Computed values

HSE06 hybrid DFT run on RhTi4Al5 [P4/mmm] finished: compression modulus = 132 GPa
PET-OMat-S (machine-learned potential) run on RuTa6W5 [No. 71] finished: compression modulus = 243 GPa
PBEsol+D3(BJ) run on simple cubic elemental bismuth finished: compression modulus = 60 GPa [expt.: Bi (R-3m): bulk modulus = 30 GPa]
r2SCAN meta-GGA run on TiCoGa2 [Cmcm], on the lattice of ZrCoGa2 finished: compression modulus = 96 GPa
vdW-DF3-opt2 run on LaPdP [P63/mmc] finished: compression modulus = 109 GPa
SevenNet-0 (machine-learned potential) run on AgEuFTe [No. 129] finished: compression modulus = 53 GPa
PET-OMat-S (machine-learned potential) run on Zr2V3Cu [R-3m] finished: compression modulus = 126 GPa
MACE-MPA-0 (machine-learned potential) run on CdS2Se2Sn3 [No. 166] finished: compression modulus = 56 GPa
r2SCAN meta-GGA run on Al2CoHfIr2Ti2 [No. 115] finished: compression modulus = 190 GPa
PET-OMat-S (machine-learned potential) run on Co4In3Sn3 [P2/c] finished: compression modulus = 104 GPa
DFT (PBEsol) run on AuO2Sb [No. 166] finished: compression modulus = 109 GPa
r2SCAN meta-GGA run on Cu2Ga4VZr [No. 99] finished: compression modulus = 122 GPa
HSE06 hybrid DFT run on Pt2NiSn [P4/mmm] finished: compression modulus = 212 GPa
MACE-MPA-0 (machine-learned potential) run on Cu6Ni [No. 12] finished: compression modulus = 138 GPa
Stillinger-Weber (force field) run on ordered CdSe0.125Te0.875 [No. 160] finished: compression modulus = 44 GPa
MACE-MPA-0 (machine-learned potential) run on Cu4Rh5 [No. 139] finished: compression modulus = 182 GPa
r2SCAN meta-GGA run on ordered SrZr0.5Ti0.5N2 [No. 99] finished: compression modulus = 123 GPa
SevenNet-l3i5 (machine-learned potential) run on BaIn4O8Pb [No. 6] finished: compression modulus = 41 GPa
HSE06 hybrid DFT run on Ag7Cd [No. 225], in the unit cell of Ag7In finished: compression modulus = 81 GPa
PET-OMat-S (machine-learned potential) run on AlHgY2 [No. 123] finished: compression modulus = 63 GPa
SevenNet-0 (machine-learned potential) run on Fe2MnSn [No. 123] (remark: doubtful: it relaxed to a cell whose proportions differ from the given one's by over 8%) finished: compression modulus = 121 GPa
MACE-MPA-0 (machine-learned potential) run on CoPdTi2 [Pm] (remark: doubtful) finished: compression modulus = 142 GPa
rVV10 run on PtSe6SnZr [No. 156] finished: compression modulus = 40 GPa
PET-MAD-S 1.6 (machine-learned potential) run on AlBi2IS4 [No. 12] finished: compression modulus = 34 GPa